Computed values

## ordered PdAl0.5Ga0.5 (space group P4/mmm), superlattice, 2/2 stacking
DFT-LDA results
ΔHf: -0.76 eV atom⁻¹